cubic Al$_3$Pu by r²SCAN → mean Bader basin volume (Pu) 22.5 Å³, mean Bader basin volume (Al) 18.2 Å³
Zn$_7$AuCu$_5$ (Imm2) by r²SCAN → mean Bader basin volume (Cu) 12.5 Å³, mean Bader basin volume (Au) 21.3 Å³, mean Bader basin volume (Zn) 13.2 Å³
C$_{10}$H$_{13}$ClN$_6$O$_3$ (P$\bar{1}$) by r²SCAN+rVV10 → mean Bader basin volume (C) 6.9 Å³, mean Bader basin volume (H) 4.4 Å³, mean Bader basin volume (O) 14.0 Å³, mean Bader basin volume (N) 16.3 Å³, mean Bader basin volume (Cl) 32.9 Å³
CuNa$_3$H$_4$ (Pmn2$_1$) by r²SCAN → mean Bader basin volume (Na) 10.5 Å³, mean Bader basin volume (Cu) 21.1 Å³, mean Bader basin volume (H) 13.8 Å³
YBa$_5$Te$_6$ (C2/m) by r²SCAN+rVV10 → mean Bader basin volume (Ba) 29.6 Å³, mean Bader basin volume (Y) 18.1 Å³, mean Bader basin volume (Te) 52.3 Å³
double perovskite MnNiEu$_2$O$_6$ by r²SCAN+U → mean Bader basin volume (Eu) 14.4 Å³, mean Bader basin volume (Ni) 8.1 Å³, mean Bader basin volume (Mn) 6.5 Å³, mean Bader basin volume (O) 11.3 Å³
C11H16ClN3O6S2 (P-1) by r²SCAN+rVV10 → mean Bader basin volume (C) 9.0 Å³, mean Bader basin volume (H) 5.6 Å³, mean Bader basin volume (O) 16.6 Å³, mean Bader basin volume (N) 14.8 Å³, mean Bader basin volume (S) 5.5 Å³, mean Bader basin volume (Cl) 28.6 Å³
GaZn$_8$ (I4/mmm) by r²SCAN → mean Bader basin volume (Zn) 14.4 Å³, mean Bader basin volume (Ga) 16.5 Å³
RbK2TiCl6 (P1) by r²SCAN+U+rVV10 → mean Bader basin volume (Rb) 27.2 Å³, mean Bader basin volume (K) 22.2 Å³, mean Bader basin volume (Ti) 9.6 Å³, mean Bader basin volume (Cl) 35.5 Å³
AgErGe (P$\bar{6}$2m) by r²SCAN → mean Bader basin volume (Er) 16.4 Å³, mean Bader basin volume (Ag) 20.6 Å³, mean Bader basin volume (Ge) 23.2 Å³
CaAuZn2Sn (I4mm) by r²SCAN → mean Bader basin volume (Ca) 15.0 Å³, mean Bader basin volume (Au) 28.6 Å³, mean Bader basin volume (Zn) 16.9 Å³, mean Bader basin volume (Sn) 29.9 Å³
PtRuMg$_4$Si$_2$ (P$\bar{6}$m2) by r²SCAN → mean Bader basin volume (Mg) 6.4 Å³, mean Bader basin volume (Ru) 35.4 Å³, mean Bader basin volume (Pt) 35.2 Å³, mean Bader basin volume (Si) 19.5 Å³
Ir$_3$BaGe$_2$ (P6/mmm) by r²SCAN → mean Bader basin volume (Ba) 22.3 Å³, mean Bader basin volume (Ir) 20.5 Å³, mean Bader basin volume (Ge) 13.3 Å³
Tl3PbNi2F9 (P-3m1) by r²SCAN+U → mean Bader basin volume (Tl) 26.8 Å³, mean Bader basin volume (Pb) 20.3 Å³, mean Bader basin volume (Ni) 8.7 Å³, mean Bader basin volume (F) 13.5 Å³
MgZr6Zn (Pm-3) by r²SCAN → mean Bader basin volume (Mg) 6.6 Å³, mean Bader basin volume (Zr) 23.7 Å³, mean Bader basin volume (Zn) 24.4 Å³
BiBa$_2$Li$_2$P (P$\bar{6}$m2) by r²SCAN+rVV10 → mean Bader basin volume (Li) 4.3 Å³, mean Bader basin volume (Ba) 30.0 Å³, mean Bader basin volume (Bi) 58.3 Å³, mean Bader basin volume (P) 47.8 Å³
Ca2GeS4 (Ama2) by r²SCAN → mean Bader basin volume (Ca) 14.1 Å³, mean Bader basin volume (Ge) 12.2 Å³, mean Bader basin volume (S) 30.6 Å³
In$_9$Rh$_4$Mg$_{11}$ (Cmmm) by r²SCAN → mean Bader basin volume (Mg) 6.7 Å³, mean Bader basin volume (Rh) 28.9 Å³, mean Bader basin volume (In) 32.1 Å³
CaReN2 (P4/mmm) by r²SCAN → mean Bader basin volume (Ca) 10.8 Å³, mean Bader basin volume (Re) 15.1 Å³, mean Bader basin volume (N) 11.8 Å³
Nb$_2$HfSi (Cmcm) by r²SCAN → mean Bader basin volume (Hf) 16.1 Å³, mean Bader basin volume (Nb) 18.4 Å³, mean Bader basin volume (Si) 19.4 Å³
U$_2$La$_2$Se$_7$ (Imm2) by r²SCAN+rVV10 → mean Bader basin volume (La) 21.0 Å³, mean Bader basin volume (U) 20.8 Å³, mean Bader basin volume (Se) 29.0 Å³
In$_5$PtY$_3$ (P$\bar{6}$2m) by r²SCAN → mean Bader basin volume (Y) 17.5 Å³, mean Bader basin volume (Pt) 27.5 Å³, mean Bader basin volume (In) 27.3 Å³
Ni$_9$CrZr$_2$ (P4/mmm) by r²SCAN → mean Bader basin volume (Zr) 11.9 Å³, mean Bader basin volume (Cr) 10.1 Å³, mean Bader basin volume (Ni) 12.6 Å³
CoPrSi (P4/nmm) by r²SCAN → mean Bader basin volume (Pr) 24.0 Å³, mean Bader basin volume (Co) 13.6 Å³, mean Bader basin volume (Si) 20.8 Å³